DFT results

According to r²SCAN, Rb2TeO2F4 (I4/m, #87) has an a-axis lattice constant of 5.922 Å and a c-axis lattice parameter of 9.836 Å. At the r²SCAN level, Ag2Cu3 (R-3m) shows an a-axis lattice constant of 2.734 Å, a c-axis lattice parameter of 32.40 Å, a ρ of 9.654 g/cm^3, a mean nearest-neighbor separation of 2.586 Å and a shortest interatomic distance of 2.497 Å. At the r²SCAN level, Pd2NiGe4 (R-3m, #166) shows an a-axis lattice constant of 3.861 Å, a c-axis lattice parameter of 26.67 Å, a ρ of 8.129 g/cm^3, a mean nearest-neighbor separation of 2.484 Å and a shortest interatomic distance of 2.451 Å. At the r²SCAN level, S substituting for Te (site 2 of 5) in Hg5ZnSeTe5 (P1) (1 in 15) shows an a-axis lattice constant of 4.506 Å, a cell parameter along the b axis of 9.033 Å, a c-axis lattice parameter of 10.15 Å, an average bond length at the dopant site (4 nearest neighbors) of 2.593 Å and a relative variation of the volume per atom of -1.722 %.